Relaxed structures from a DFT study of SiH2Cl2 adsorbed on Ni/Si-terminated NiSi(111) precovered with 1.9 Me-amd per nm²

They can include metastable forms and reference structures, such as a clean host or a free molecule. Learned potentials proposed many of the starting structures, and made any amorphous part.

A slab (C12Cl2H29N6Ni56Si65), relaxed in rev-vdW-DF2 with the first 68 atoms held:
170
Lattice="12.7812 0 0 -2.3901 12.0786 0 0 0 30" pbc="T T F"
Si 12.391 1.375 6
Si 5.402 4.395 6
Si 11.195 7.415 6
Si 4.207 10.434 6
Ni 7.761 0.351 6.214
Ni 0.773 3.371 6.214
Ni 6.566 6.391 6.214
Ni -0.422 9.41 6.214
Si 2.795 2.331 6.349
Si 8.588 5.351 6.349
Si 1.6 8.37 6.349
Si 7.393 11.39 6.349
Si 8.068 2.721 6.425
Si 1.08 5.741 6.425
Si 6.873 8.76 6.425
Si -0.115 11.78 6.425
Ni 10.09 1.681 6.56
Ni 3.102 4.701 6.56
Ni 8.895 7.721 6.56
Ni 1.907 10.74 6.56
Si 5.46 0.657 6.774
Si 11.253 3.677 6.774
Si 4.265 6.697 6.774
Si 10.058 9.716 6.774
Ni 4.741 2.824 7.511
Ni 10.534 5.844 7.511
Ni 3.546 8.863 7.511
Ni 9.339 11.883 7.511
Ni 1.213 1.257 7.78
Ni 7.007 4.277 7.78
Ni 0.018 7.296 7.78
Ni 5.811 10.316 7.78
Si 7.483 0.404 8.517
Si 0.494 3.424 8.517
Si 6.288 6.443 8.517
Si -0.701 9.463 8.517
Ni 8.646 2.4 8.731
Ni 1.658 5.42 8.731
Ni 7.451 8.439 8.731
Ni 0.463 11.459 8.731
Si 10.668 1.36 8.866
Si 3.16 1.75 8.942
Si 3.68 4.379 8.866
Si 8.953 4.77 8.942
Si 9.473 7.399 8.866
Si 1.965 7.789 8.942
Si 2.485 10.419 8.866
Si 7.758 10.809 8.942
Ni 5.182 0.71 9.077
Ni 10.975 3.73 9.077
Ni 3.987 6.749 9.077
Ni 9.78 9.769 9.077
Si 6.345 2.706 9.291
Si -0.643 5.725 9.291
Si 5.15 8.745 9.291
Si -1.838 11.765 9.291
Ni -0.167 1.853 10.028
Ni 5.627 4.873 10.028
Ni -1.362 7.892 10.028
Ni 4.432 10.912 10.028
Ni 9.087 0.286 10.296
Ni 2.099 3.305 10.296
Ni 7.892 6.325 10.296
Ni 0.903 9.345 10.296
Si 8.368 2.453 11.033
Si 1.38 5.472 11.033
Si 7.173 8.492 11.033
Si 0.185 11.512 11.033
Ni 9.53 4.438 11.204
Ni 2.543 7.49 11.245
Ni 3.737 1.454 11.283
Ni 8.307 10.503 11.256
Si 5.769 0.377 11.41
Si 11.582 3.407 11.406
Si 4.054 3.818 11.393
Si 4.566 6.422 11.411
Si 10.305 9.428 11.409
Si 11.046 0.766 11.467
Si 9.814 6.816 11.48
Ni 4.84 8.764 11.534
Si 2.847 9.848 11.458
Ni 6.086 2.735 11.574
Ni -0.928 5.763 11.582
Ni -2.106 11.777 11.59
Si 0.271 7.742 11.734
Si 1.428 1.735 11.76
Si 7.231 4.768 11.788
Si 6.024 10.784 11.894
Ni 7.71 0.909 12.618
Ni 0.726 3.945 12.605
Ni -0.55 9.921 12.587
Ni 6.396 6.952 12.731
Ni 9.976 2.36 12.8
Ni 2.971 5.373 12.782
Ni 1.724 11.383 12.821
Ni 8.726 8.366 12.877
Si 3.35 1.347 13.644
Ni 4.55 3.359 13.553
Si 9.167 4.381 13.569
Si 2.219 7.412 13.647
Si 8.084 10.492 13.639
Ni 11.665 0.456 13.701
Ni 10.284 6.467 13.702
Ni 3.281 9.509 13.707
Si 5.38 8.666 13.793
Ni -0.115 7.55 13.879
Si 3.664 11.902 13.941
Ni 1.104 1.775 13.961
Si 6.515 2.376 13.959
Si 11.906 2.843 13.981
Ni 6.822 4.632 13.965
Si -0.6 5.327 13.99
Si 10.704 8.733 14.008
Si -1.335 11.611 14.005
Si 4.75 5.593 14.14
Si 9.439 0.712 14.243
Si 2.426 3.702 14.234
Si 1.04 9.654 14.237
Ni 5.742 10.902 14.196
Si 8.104 6.527 14.286
N 10.758 9.518 15.586
C -1.039 10.631 15.716
N 0.348 10.13 15.787
H 9.844 3.051 15.875
N 4.271 5.754 15.942
N 9.251 1.053 16.016
N 2.406 4.279 15.987
H 6.071 6.805 16.14
N 5.778 11.11 16.184
H 3.736 1.526 16.339
H 0.932 2.822 16.263
H 9.167 8.407 16.351
H 4.471 9.51 16.398
H 8.907 10.167 16.446
C 9.675 9.367 16.539
C 9.736 2.279 16.647
C 3.233 5.174 16.569
C 8.737 0.054 16.783
C 1.366 3.663 16.827
C 5.212 6.526 16.765
H 10.405 11.971 16.777
H 1.733 0.326 16.867
H 1.712 8.966 16.878
C -1.36 11.561 16.883
H 5.634 0.026 17.008
H 0.547 4.369 17.046
C 0.71 9.408 17.007
C 5.222 10.042 16.998
H 10.722 2.141 17.127
H 4.751 7.446 17.146
H 0 8.584 17.221
Si 4.773 1.183 17.34
H 6.004 9.316 17.289
H 9.013 2.653 17.387
H 5.594 5.925 17.605
H 10.045 9.356 17.577
Cl 5.97 2.838 17.68
H 1.78 3.268 17.766
H 0.748 10.078 17.882
H 4.729 10.413 17.912
H -1.281 11.064 17.864
C 2.97 5.517 18.014
H 1.892 5.592 18.2
C 8.862 0.14 18.283
H 3.428 6.467 18.299
H 9.706 0.774 18.576
H 7.952 0.568 18.735
H 3.371 4.735 18.68
H 6.626 11.223 18.716
Cl 3.817 0.763 19.14

A slab (C12Cl2H29N6Ni56Si65), relaxed in rev-vdW-DF2 with the first 68 atoms held:
170
Lattice="12.7812 0 0 -2.3901 12.0786 0 0 0 30" pbc="T T F"
Si 12.391 1.375 6
Si 5.402 4.395 6
Si 11.195 7.415 6
Si 4.207 10.434 6
Ni 7.761 0.351 6.214
Ni 0.773 3.371 6.214
Ni 6.566 6.391 6.214
Ni -0.422 9.41 6.214
Si 2.795 2.331 6.349
Si 8.588 5.351 6.349
Si 1.6 8.37 6.349
Si 7.393 11.39 6.349
Si 8.068 2.721 6.425
Si 1.08 5.741 6.425
Si 6.873 8.76 6.425
Si -0.115 11.78 6.425
Ni 10.09 1.681 6.56
Ni 3.102 4.701 6.56
Ni 8.895 7.721 6.56
Ni 1.907 10.74 6.56
Si 5.46 0.657 6.774
Si 11.253 3.677 6.774
Si 4.265 6.697 6.774
Si 10.058 9.716 6.774
Ni 4.741 2.824 7.511
Ni 10.534 5.844 7.511
Ni 3.546 8.863 7.511
Ni 9.339 11.883 7.511
Ni 1.213 1.257 7.78
Ni 7.007 4.277 7.78
Ni 0.018 7.296 7.78
Ni 5.811 10.316 7.78
Si 7.483 0.404 8.517
Si 0.494 3.424 8.517
Si 6.288 6.443 8.517
Si -0.701 9.463 8.517
Ni 8.646 2.4 8.731
Ni 1.658 5.42 8.731
Ni 7.451 8.439 8.731
Ni 0.463 11.459 8.731
Si 10.668 1.36 8.866
Si 3.16 1.75 8.942
Si 3.68 4.379 8.866
Si 8.953 4.77 8.942
Si 9.473 7.399 8.866
Si 1.965 7.789 8.942
Si 2.485 10.419 8.866
Si 7.758 10.809 8.942
Ni 5.182 0.71 9.077
Ni 10.975 3.73 9.077
Ni 3.987 6.749 9.077
Ni 9.78 9.769 9.077
Si 6.345 2.706 9.291
Si -0.643 5.725 9.291
Si 5.15 8.745 9.291
Si -1.838 11.765 9.291
Ni -0.167 1.853 10.028
Ni 5.627 4.873 10.028
Ni -1.362 7.892 10.028
Ni 4.432 10.912 10.028
Ni 9.087 0.286 10.296
Ni 2.099 3.305 10.296
Ni 7.892 6.325 10.296
Ni 0.903 9.345 10.296
Si 8.368 2.453 11.033
Si 1.38 5.472 11.033
Si 7.173 8.492 11.033
Si 0.185 11.512 11.033
Ni 2.542 7.456 11.213
Ni 8.336 10.505 11.243
Ni 3.736 1.447 11.251
Ni 9.523 4.473 11.288
Si 5.719 0.368 11.406
Si 11.52 3.387 11.417
Si 4.58 6.406 11.431
Si 9.864 6.807 11.426
Si 10.348 9.432 11.403
Si 11.024 0.785 11.457
Si 4.056 3.782 11.499
Si 2.832 9.832 11.466
Ni 6.073 2.724 11.607
Ni -0.887 5.737 11.573
Ni 4.867 8.767 11.577
Ni -2.143 11.787 11.554
Si 1.469 1.698 11.745
Si 6.059 10.757 11.729
Si 7.228 4.751 11.768
Si 0.247 7.79 11.766
Ni 7.631 0.858 12.58
Ni 0.665 3.888 12.578
Ni 6.516 6.943 12.615
Ni -0.579 9.973 12.657
Ni 9.916 2.308 12.849
Ni 2.943 5.355 12.823
Ni 8.775 8.357 12.782
Ni 1.75 11.384 12.862
Ni 10.454 6.318 13.607
Si 2.157 7.401 13.581
Si 7.993 10.386 13.637
Ni 11.454 0.399 13.701
Si 3.411 1.39 13.657
Si 9.147 4.344 13.674
Ni 3.298 9.47 13.686
Ni 4.592 3.447 13.756
Ni 1.074 1.631 13.888
Ni -0.168 7.758 13.938
Ni 5.666 10.539 13.871
Si -1.696 11.516 13.879
Si 6.842 2.543 14.024
Si 11.862 2.704 14.019
Ni 6.879 4.778 13.96
Si -0.111 5.537 13.986
Si 4.878 5.832 14.015
Si 5.19 8.319 13.975
Si 3.712 11.738 13.999
Si 9.222 0.555 14.213
Si 2.312 3.635 14.224
Si 8.278 6.673 14.229
Si 10.529 8.587 14.174
Si 1.117 9.602 14.255
N 6.146 0.432 15.58
N 11.951 3.515 15.585
C 7.151 1.521 15.719
C 0.2 4.592 15.703
N 8.521 0.97 15.769
N 1.568 4.054 15.757
N 10.018 8.816 15.95
N 8.215 7.274 15.976
H -0.929 9.777 16.238
H 10.234 2.564 16.301
H 6.843 5.723 16.285
H 2.734 7.07 16.271
H 2.129 11.432 16.322
C 5.066 0.285 16.539
H 4.332 1.115 16.485
C 10.86 3.435 16.544
H 10.199 4.327 16.508
C 8.959 8.245 16.547
H 5.902 2.922 16.819
H -1.072 6.005 16.751
H 0.66 6.352 16.848
C 7.189 6.629 16.808
C -1.893 9.684 16.759
H 7.462 11.822 16.827
C 6.886 2.438 16.91
H 3.013 3.041 16.884
H 7.652 3.229 16.919
C -0.081 5.542 16.864
H 10.462 10.694 16.878
C 8.875 0.23 16.977
C 2.032 3.517 17.032
H 6.31 7.278 16.95
H 4.208 8.974 16.991
H 5.741 11.52 17.206
H 1.337 2.753 17.428
Si 3.213 7.942 17.37
H 5.443 0.217 17.572
H 11.234 3.321 17.575
H -1.69 9.241 17.744
H 2.16 4.308 17.79
H -0.034 5.044 17.846
H 7.586 6.331 17.79
H 8.963 0.896 17.853
H 6.924 1.906 17.875
C 8.574 8.709 17.929
H 7.486 8.679 18.057
H 8.909 9.734 18.109
Cl 1.602 8.893 18.256
H 9.017 8.066 18.709
Cl 4.079 6.711 18.805

A slab (C12Cl2H29N6Ni56Si65), relaxed in rev-vdW-DF2 with the first 68 atoms held:
170
Lattice="12.7812 0 0 -2.3901 12.0786 0 0 0 30" pbc="T T F"
Si 12.391 1.375 6
Si 5.402 4.395 6
Si 11.195 7.415 6
Si 4.207 10.434 6
Ni 7.761 0.351 6.214
Ni 0.773 3.371 6.214
Ni 6.566 6.391 6.214
Ni -0.422 9.41 6.214
Si 2.795 2.331 6.349
Si 8.588 5.351 6.349
Si 1.6 8.37 6.349
Si 7.393 11.39 6.349
Si 8.068 2.721 6.425
Si 1.08 5.741 6.425
Si 6.873 8.76 6.425
Si -0.115 11.78 6.425
Ni 10.09 1.681 6.56
Ni 3.102 4.701 6.56
Ni 8.895 7.721 6.56
Ni 1.907 10.74 6.56
Si 5.46 0.657 6.774
Si 11.253 3.677 6.774
Si 4.265 6.697 6.774
Si 10.058 9.716 6.774
Ni 4.741 2.824 7.511
Ni 10.534 5.844 7.511
Ni 3.546 8.863 7.511
Ni 9.339 11.883 7.511
Ni 1.213 1.257 7.78
Ni 7.007 4.277 7.78
Ni 0.018 7.296 7.78
Ni 5.811 10.316 7.78
Si 7.483 0.404 8.517
Si 0.494 3.424 8.517
Si 6.288 6.443 8.517
Si -0.701 9.463 8.517
Ni 8.646 2.4 8.731
Ni 1.658 5.42 8.731
Ni 7.451 8.439 8.731
Ni 0.463 11.459 8.731
Si 10.668 1.36 8.866
Si 3.16 1.75 8.942
Si 3.68 4.379 8.866
Si 8.953 4.77 8.942
Si 9.473 7.399 8.866
Si 1.965 7.789 8.942
Si 2.485 10.419 8.866
Si 7.758 10.809 8.942
Ni 5.182 0.71 9.077
Ni 10.975 3.73 9.077
Ni 3.987 6.749 9.077
Ni 9.78 9.769 9.077
Si 6.345 2.706 9.291
Si -0.643 5.725 9.291
Si 5.15 8.745 9.291
Si -1.838 11.765 9.291
Ni -0.167 1.853 10.028
Ni 5.627 4.873 10.028
Ni -1.362 7.892 10.028
Ni 4.432 10.912 10.028
Ni 9.087 0.286 10.296
Ni 2.099 3.305 10.296
Ni 7.892 6.325 10.296
Ni 0.903 9.345 10.296
Si 8.368 2.453 11.033
Si 1.38 5.472 11.033
Si 7.173 8.492 11.033
Si 0.185 11.512 11.033
Ni 9.542 4.471 11.236
Ni 3.731 1.449 11.259
Ni 2.532 7.491 11.302
Ni 8.303 10.479 11.27
Si 5.735 0.368 11.399
Si 11.034 0.77 11.416
Si 11.533 3.401 11.389
Si 4.541 6.409 11.415
Si 10.328 9.404 11.443
Si 2.841 9.867 11.404
Si 4.021 3.827 11.474
Si 9.854 6.803 11.497
Ni 4.844 8.77 11.531
Ni 6.041 2.736 11.591
Ni -0.91 5.747 11.602
Ni -2.126 11.767 11.582
Si 1.448 1.699 11.727
Si 7.271 4.709 11.7
Si 0.239 7.765 11.754
Si 6.009 10.775 11.873
Ni 7.688 0.868 12.477
Ni 0.648 3.885 12.584
Ni 6.444 6.914 12.641
Ni -0.495 9.941 12.587
Ni 9.973 2.318 12.81
Ni 1.755 11.388 12.807
Ni 3.004 5.388 12.927
Ni 8.709 8.291 12.885
Ni 11.485 0.382 13.641
Si 3.347 1.334 13.644
Si 9.236 4.327 13.644
Ni 3.303 9.473 13.59
Ni 4.441 3.405 13.712
Ni 10.359 6.399 13.748
Si 2.166 7.4 13.694
Si 8.05 10.366 13.66
Ni 6.864 4.346 13.804
Si 5.279 8.485 13.801
Ni 1.047 1.451 13.865
Si 6.274 2.112 13.898
Ni -0.135 7.742 13.936
Si 9.309 0.538 14.038
Si 11.903 2.659 13.987
Si -0.206 5.511 14.044
Si 10.664 8.815 14
Si -1.801 11.304 13.991
Si 5.036 5.681 14.098
Si 2.221 3.588 14.209
Si 8.026 6.398 14.194
Si 1.145 9.685 14.252
Ni 5.599 10.751 14.252
Si 3.339 11.784 14.386
H 4.823 11.535 15.31
N 11.929 3.403 15.584
C 0.142 4.502 15.735
N 1.515 3.963 15.774
N 5.24 6.125 15.917
H 3.19 5.683 15.997
N 7.584 6.53 15.979
N 0.977 10.194 16.018
N 2.624 11.888 16.124
H 9.652 6.722 16.202
H 10.346 2.271 16.335
H -0.137 8.446 16.279
Si 6.317 10.132 16.258
H 10.064 4.027 16.425
H 6.685 1.009 16.545
C 10.838 3.236 16.525
H 7.33 9.075 16.534
C 6.374 6.397 16.579
C 1.588 11.222 16.643
C 3.986 6.003 16.68
H 2.848 2.714 16.797
C 8.757 6.747 16.843
C 0.039 9.389 16.818
C -0.118 5.395 16.944
H -1.105 5.873 16.873
H -0.942 9.883 16.934
C 5.706 0.781 16.987
C 1.864 3.183 16.958
H 0.645 6.188 16.96
H 5.151 1.733 17.056
H 1.128 2.378 17.148
H 3.699 6.973 17.116
H 8.723 7.733 17.334
Cl 7.155 11.724 17.411
H 4.067 5.242 17.471
Cl 4.699 9.525 17.53
H 11.197 3.225 17.566
H 8.855 5.958 17.605
H 0.461 9.151 17.805
H 1.936 3.817 17.86
H -0.068 4.847 17.899
H 5.887 0.37 17.989
C 1.074 11.632 18
C 6.345 6.523 18.079
H 0.001 11.434 18.088
H 3.628 0.622 18.172
H 6.946 7.378 18.41
H 6.775 5.614 18.534
H 5.335 6.66 18.465
H 1.593 11.078 18.8

A slab (C12Cl2H29N6Ni56Si65), relaxed in rev-vdW-DF2 with the first 68 atoms held:
170
Lattice="12.7812 0 0 -2.3901 12.0786 0 0 0 30" pbc="T T F"
Si 12.391 1.375 6
Si 5.402 4.395 6
Si 11.195 7.415 6
Si 4.207 10.434 6
Ni 7.761 0.351 6.214
Ni 0.773 3.371 6.214
Ni 6.566 6.391 6.214
Ni -0.422 9.41 6.214
Si 2.795 2.331 6.349
Si 8.588 5.351 6.349
Si 1.6 8.37 6.349
Si 7.393 11.39 6.349
Si 8.068 2.721 6.425
Si 1.08 5.741 6.425
Si 6.873 8.76 6.425
Si -0.115 11.78 6.425
Ni 10.09 1.681 6.56
Ni 3.102 4.701 6.56
Ni 8.895 7.721 6.56
Ni 1.907 10.74 6.56
Si 5.46 0.657 6.774
Si 11.253 3.677 6.774
Si 4.265 6.697 6.774
Si 10.058 9.716 6.774
Ni 4.741 2.824 7.511
Ni 10.534 5.844 7.511
Ni 3.546 8.863 7.511
Ni 9.339 11.883 7.511
Ni 1.213 1.257 7.78
Ni 7.007 4.277 7.78
Ni 0.018 7.296 7.78
Ni 5.811 10.316 7.78
Si 7.483 0.404 8.517
Si 0.494 3.424 8.517
Si 6.288 6.443 8.517
Si -0.701 9.463 8.517
Ni 8.646 2.4 8.731
Ni 1.658 5.42 8.731
Ni 7.451 8.439 8.731
Ni 0.463 11.459 8.731
Si 10.668 1.36 8.866
Si 3.16 1.75 8.942
Si 3.68 4.379 8.866
Si 8.953 4.77 8.942
Si 9.473 7.399 8.866
Si 1.965 7.789 8.942
Si 2.485 10.419 8.866
Si 7.758 10.809 8.942
Ni 5.182 0.71 9.077
Ni 10.975 3.73 9.077
Ni 3.987 6.749 9.077
Ni 9.78 9.769 9.077
Si 6.345 2.706 9.291
Si -0.643 5.725 9.291
Si 5.15 8.745 9.291
Si -1.838 11.765 9.291
Ni -0.167 1.853 10.028
Ni 5.627 4.873 10.028
Ni -1.362 7.892 10.028
Ni 4.432 10.912 10.028
Ni 9.087 0.286 10.296
Ni 2.099 3.305 10.296
Ni 7.892 6.325 10.296
Ni 0.903 9.345 10.296
Si 8.368 2.453 11.033
Si 1.38 5.472 11.033
Si 7.173 8.492 11.033
Si 0.185 11.512 11.033
Ni 3.746 1.45 11.241
Ni 9.507 4.468 11.25
Ni 8.318 10.48 11.241
Ni 2.55 7.495 11.295
Si 5.77 0.385 11.402
Si 11.516 3.403 11.389
Si 4.045 3.805 11.438
Si 4.588 6.418 11.402
Si 10.367 9.435 11.421
Si 2.859 9.86 11.358
Si 11.019 0.777 11.456
Ni 6.042 2.725 11.53
Si 9.85 6.808 11.469
Ni -0.903 5.739 11.578
Ni 4.883 8.768 11.562
Ni -2.123 11.792 11.583
Si 1.467 1.696 11.725
Si 0.242 7.768 11.759
Si 7.224 4.743 11.89
Si 6.032 10.799 11.863
Ni 0.653 3.876 12.578
Ni 6.527 6.949 12.646
Ni -0.463 9.97 12.584
Ni 7.594 0.887 12.762
Ni 9.942 2.347 12.835
Ni 2.91 5.325 12.811
Ni 1.771 11.394 12.753
Ni 8.778 8.371 12.86
Ni 3.321 9.424 13.515
Si 3.408 1.345 13.627
Si 9.29 4.432 13.626
Si 8.026 10.417 13.627
Ni 11.507 0.43 13.679
Ni 4.477 3.442 13.669
Ni 10.519 6.473 13.673
Si 2.181 7.383 13.667
Si 6.565 2.609 13.795
Ni 1.081 1.494 13.87
Si 4.847 5.819 13.897
Si 5.202 8.341 13.908
Si 11.912 2.701 14.004
Si -0.096 5.559 14.011
Ni -0.069 7.805 13.961
Si 10.738 8.876 13.976
Si -1.774 11.352 13.991
Si 3.518 11.689 14.114
Si 9.363 0.593 14.217
Si 2.251 3.573 14.206
Ni 6.912 4.838 14.198
Si 1.212 9.747 14.233
Ni 5.637 10.685 14.18
Si 8.324 6.65 14.298
N 11.96 3.488 15.584
H 5.229 11.112 15.594
C 0.207 4.564 15.715
N 1.567 4.002 15.759
N 2.963 11.934 15.887
N 1.18 10.36 15.966
H 7.069 1.053 16.095
N 8.326 6.774 16.117
H 9.657 8.393 16.14
H 5.15 3.753 16.208
N 6.745 5.097 16.174
H 6.98 8.572 16.24
Si 6.144 9.786 16.194
H 10.317 2.446 16.341
H -0.137 8.774 16.306
H 10.117 4.217 16.399
C 10.854 3.392 16.519
C 1.938 11.332 16.515
C 6.2 0.75 16.695
H 2.893 2.767 16.811
H -1.012 5.984 16.81
C 7.474 5.979 16.822
C 9.211 7.681 16.847
C 0.21 9.674 16.837
C 5.704 4.386 16.913
C -0.035 5.489 16.902
H 0.744 6.266 16.902
H 5.662 1.667 16.971
C 1.952 3.312 16.985
H -0.677 10.299 17.038
H 1.186 2.573 17.291
H 10.036 7.135 17.337
H 4.982 5.083 17.375
Cl 4.512 9.175 17.431
Cl 7.28 11.062 17.474
H 6.569 0.242 17.599
H 11.205 3.384 17.563
H 8.667 8.27 17.599
H 6.128 3.74 17.702
H 2.119 4.017 17.819
H 0.674 9.358 17.782
H 0 4.961 17.87
C 1.62 11.752 17.926
H 4.287 0.716 18.105
H 0.551 11.646 18.138
C 7.385 6.18 18.31
H 6.851 7.121 18.528
H 2.177 11.128 18.646
H 6.849 5.364 18.802
H 8.385 6.257 18.757

A slab (C12Cl2H29N6Ni56Si65), relaxed in rev-vdW-DF2 with the first 68 atoms held:
170
Lattice="12.7812 0 0 -2.3901 12.0786 0 0 0 30" pbc="T T F"
Si 12.391 1.375 6
Si 5.402 4.395 6
Si 11.196 7.415 6
Si 4.207 10.434 6
Ni 7.761 0.351 6.214
Ni 0.773 3.371 6.214
Ni 6.566 6.391 6.214
Ni -0.422 9.41 6.214
Si 2.795 2.331 6.349
Si 8.588 5.351 6.349
Si 1.6 8.37 6.349
Si 7.393 11.39 6.349
Si 8.068 2.721 6.425
Si 1.08 5.741 6.425
Si 6.873 8.76 6.425
Si -0.115 11.78 6.425
Ni 10.09 1.681 6.56
Ni 3.102 4.701 6.56
Ni 8.895 7.72 6.56
Ni 1.907 10.74 6.56
Si 5.46 0.657 6.774
Si 11.253 3.677 6.774
Si 4.265 6.697 6.774
Si 10.058 9.716 6.774
Ni 4.741 2.824 7.511
Ni 10.534 5.844 7.511
Ni 3.546 8.863 7.511
Ni 9.339 11.883 7.511
Ni 1.213 1.257 7.78
Ni 7.006 4.277 7.78
Ni 0.018 7.296 7.78
Ni 5.811 10.316 7.78
Si 7.483 0.404 8.517
Si 0.494 3.424 8.517
Si 6.288 6.444 8.517
Si -0.7 9.463 8.517
Ni 8.646 2.4 8.731
Ni 1.658 5.42 8.731
Ni 7.451 8.439 8.731
Ni 0.463 11.459 8.731
Si 10.668 1.36 8.866
Si 3.16 1.75 8.942
Si 3.68 4.38 8.866
Si 8.953 4.77 8.942
Si 9.473 7.399 8.866
Si 1.965 7.789 8.942
Si 2.485 10.419 8.866
Si 7.758 10.809 8.942
Ni 5.182 0.71 9.077
Ni 10.975 3.73 9.077
Ni 3.987 6.749 9.077
Ni 9.78 9.769 9.077
Si 6.345 2.706 9.291
Si -0.643 5.725 9.291
Si 5.15 8.745 9.291
Si -1.838 11.765 9.291
Ni -0.166 1.853 10.028
Ni 5.627 4.873 10.028
Ni -1.362 7.892 10.028
Ni 4.432 10.912 10.028
Ni 9.087 0.286 10.296
Ni 2.099 3.306 10.296
Ni 7.892 6.325 10.296
Ni 0.904 9.345 10.296
Si 8.368 2.453 11.033
Si 1.38 5.472 11.033
Si 7.173 8.492 11.033
Si 0.185 11.512 11.033
Ni 3.737 1.447 11.243
Ni 8.333 10.477 11.217
Ni 9.53 4.466 11.252
Ni 2.534 7.493 11.284
Si 5.749 0.373 11.404
Si 11.514 3.386 11.408
Si 4.53 6.405 11.419
Si 10.372 9.429 11.426
Si 2.877 9.828 11.426
Si 11.016 0.773 11.47
Si 4.036 3.805 11.464
Si 9.851 6.802 11.494
Ni 6.04 2.73 11.558
Ni -0.914 5.742 11.606
Ni 4.906 8.756 11.572
Ni -2.121 11.787 11.58
Si 1.462 1.698 11.731
Si 7.263 4.718 11.743
Si 0.239 7.77 11.762
Si 6.039 10.811 11.77
Ni 7.608 0.915 12.649
Ni 0.647 3.878 12.583
Ni 6.457 6.907 12.573
Ni -0.477 9.964 12.616
Ni 8.732 8.375 12.815
Ni 1.784 11.378 12.781
Ni 9.935 2.324 12.865
Ni 2.932 5.333 12.855
Si 3.4 1.333 13.639
Ni 3.467 9.334 13.606
Si 7.949 10.421 13.591
Ni 11.478 0.413 13.693
Ni 4.47 3.425 13.714
Si 9.199 4.402 13.658
Ni 10.385 6.461 13.747
Si 2.154 7.364 13.664
Ni 1.072 1.479 13.874
Si 6.485 2.449 13.884
Ni 6.859 4.646 13.884
Ni 5.619 10.783 13.943
Si 11.901 2.681 14.001
Si -0.145 5.56 14.022
Si 4.875 5.732 14.043
Ni -0.116 7.793 13.95
Si 5.695 8.561 13.981
Si 10.666 8.847 13.998
Si -1.807 11.338 13.986
Si 2.237 3.579 14.218
Si 8.107 6.642 14.198
Si 1.284 9.684 14.218
Si 3.528 11.597 14.185
Si 9.293 0.545 14.264
N 11.948 3.454 15.582
N 4.966 6.563 15.611
C 0.168 4.549 15.72
N 7.377 7.065 15.734
C 6.02 7.627 15.703
N 1.542 4.009 15.772
N 1.201 10.265 15.969
N 3 11.811 15.961
H 7.215 0.706 16.269
H 3.174 5.737 16.304
H 3.185 7.515 16.321
H -0.141 8.691 16.265
H 10.36 2.34 16.352
C 10.875 3.295 16.546
H 10.113 4.099 16.473
C 3.812 6.614 16.496
C 1.938 11.236 16.549
C 6.241 0.615 16.773
H 2.886 2.8 16.833
H -1.092 5.938 16.818
H 8.894 6.141 16.832
H 4.829 9.108 16.757
H 6.584 9.358 16.842
C 0.176 9.605 16.792
H 5.805 1.625 16.86
C -0.103 5.466 16.909
H 0.654 6.264 16.914
C 5.794 8.592 16.865
H -0.721 10.235 16.918
C 1.913 3.292 16.989
C 7.892 6.566 16.996
H 1.173 2.508 17.244
H 7.247 5.764 17.409
H 11.257 3.266 17.579
H 5.164 4.247 17.591
H 4.112 6.605 17.556
H 6.421 0.195 17.773
H 7.98 7.359 17.758
H 5.817 8.09 17.846
H 0.573 9.316 17.776
H 2.017 3.973 17.852
H -0.055 4.938 17.876
C 1.541 11.692 17.929
H 0.452 11.658 18.046
H 4.258 0.638 18.117
H 1.981 11.049 18.711
H 7.09 3.533 18.983
Si 5.701 4.051 18.958
Cl 4.499 2.696 19.954
Cl 5.641 5.828 19.997
